Computed values

crystal, space group, system, method, remark, result
CaEu2Ag2, R-3, (10-11) surface, RPBE, "on (10−11), nearest to Eu", dissociation barrier of adsorbed N₂ (RPBE) 1.44 eV; N₂ dissociation TS energy (RPBE) 0.28 eV
Ba₃InO, "Pm-3m, no. 221", (110) facet, RPBE, "on (110), next to Ba and In", dissociation barrier of adsorbed N₂ (RPBE) 2.19 eV; DFT-RPBE N₂ dissociation barrier starting from the gas-phase molecule 1.90 eV; N₂ dissociation TS energy (RPBE) 1.9 eV
La₂GeSi, "P2₁/m, no. 11", (001) facet, RPBE, "on (001), next to La and Si", dissociation barrier of adsorbed N₂ (RPBE) 0.37 eV; N₂ dissociation TS energy (RPBE) -0.02 eV; RPBE dissociative adsorption energy of N₂ (adjacent fragments) -2.02 eV
PrIr2B2, Fddd, (111) surface, RPBE, "on (111), nearest to B", dissociation barrier of adsorbed N₂ (RPBE) 1.40 eV; DFT-RPBE N₂ dissociation barrier starting from the gas-phase molecule 1.21 eV; RPBE dissociative adsorption energy of N₂ (adjacent fragments) -0.56 eV; N₂ dissociation TS energy (RPBE) 1.21 eV